First-principles data

With DFT-HSE06, we obtain for Ga incorporated on the Mg sublattice next to F incorporated on the O sublattice in MgO in Fm-3m, cubic (charge +1, spin 1/2, about C4v symmetry, nucleus: Mg with 6 O at 2.07 to 2.11 Å, 4.24 Å from the atom with the most spin, mean of 4 alike) (remark: this charge is never the stable one; the isotropic part lacks core polarization) an isotropic ²⁵Mg hyperfine coupling a of -4.72 MHz and an axial ²⁵Mg hyperfine coupling b (A∥ = a + 2b) of -0.31 MHz. Calculations on Mg incorporated on the Ti sublattice next to F incorporated on the O sublattice in rutile O2Ti in P42/mnm, tetragonal (charge 0, spin 1/2, about C1 symmetry, nucleus: Mg with 1 F at 2.01 Å and 5 O at 2.02 to 2.06 Å, part of the defect, 2.06 Å from the atom with the most spin) with DD-PBE0 on HSE06 geometries (remark: this charge is never the stable one; the isotropic part lacks core polarization) yield an isotropic ²⁵Mg hyperfine coupling a of 2.40 MHz and an axial ²⁵Mg hyperfine coupling b (A∥ = a + 2b) of -0.27 MHz. With DFT-HSE06, we obtain for a substitutional Si impurity next to a substitutional Mg impurity in C in Fd-3m, cubic (charge +1, spin 1/2, about Cs symmetry, nucleus: Mg with 9 C at 1.82 to 2.12 Å and 1 Si at 2.23 Å, part of the defect, 1.85 Å from the atom with the most spin) (remark: probably depends on the cell's size; the isotropic part lacks core polarization) an isotropic ²⁵Mg hyperfine coupling a of 1.03 MHz and an axial ²⁵Mg hyperfine coupling b (A∥ = a + 2b) of -2.04 MHz. Calculations on an O interstitial next to Mg incorporated on the Si sublattice in 4H-CSi in P63mc, hexagonal (4H polytype, charge -1, spin 1/2, on the quasi-cubic site of Si, about Cs symmetry, nucleus: Mg with 1 O at 1.94 Å and 4 C at 2.05 to 2.34 Å, part of the defect, 2.34 Å from the atom with the most spin) with r²SCAN on HSE06 geometries (remark: the isotropic part lacks core polarization) yield an isotropic ²⁵Mg hyperfine coupling a of 2.41 MHz and an axial ²⁵Mg hyperfine coupling b (A∥ = a + 2b) of -0.33 MHz. Calculations on Cd on Ga's site next to Mg on Ga's site in wurtzite GaN in P63mc (charge -1, spin 1/2, about Cs symmetry, nucleus: Mg with 4 N at 2.02 to 2.05 Å, part of the defect, 2.05 Å from the atom with the most spin) with r²SCAN on HSE06 geometries (remark: the isotropic part lacks core polarization) yield an isotropic ²⁵Mg hyperfine coupling a of 3.42 MHz and an axial ²⁵Mg hyperfine coupling b (A∥ = a + 2b) of -0.46 MHz. With PBEsol on HSE06 geometries, we obtain for Mg incorporated on the Al sublattice next to Mg incorporated on the Al sublattice in corundum (Al2O3) (charge 0, spin 1, about Ci symmetry, nucleus: Mg with 6 O at 1.90 to 2.25 Å, part of the defect, 2.01 Å from the atom with the most spin, mean of 2 alike) (remark: the isotropic part lacks core polarization) an isotropic ²⁵Mg hyperfine coupling a of 1.68 MHz and an axial ²⁵Mg hyperfine coupling b (A∥ = a + 2b) of 0.14 MHz. Calculations on Mg incorporated on the Hf sublattice next to C incorporated on the O sublattice in monoclinic HfO2 (charge +1, spin 1/2, on the O site with 3 Hf at a mean 2.08 Å, about C1 symmetry, nucleus: Mg with 6 O at 1.97 to 2.46 Å and 1 C at 2.16 Å, part of the defect, 2.16 Å from the atom with the most spin) with DD-PBE0 on HSE06 geometries (remark: the isotropic part lacks core polarization) yield an isotropic ²⁵Mg hyperfine coupling a of -14.5 MHz and an axial ²⁵Mg hyperfine coupling b (A∥ = a + 2b) of -1.86 MHz.